Simulation summary

barium iridium oxide Ba2IrO6 [Fm-3m] | LDA | density of states within about 0.2 eV of the Fermi energy 0.585 states/eV per atom
As2 S1 Sc3 (10-10) [P-3m1], t_film = 9.8 Å | GGA-PBEsol | density of states within about 0.2 eV of the Fermi energy 0.789 states/eV per atom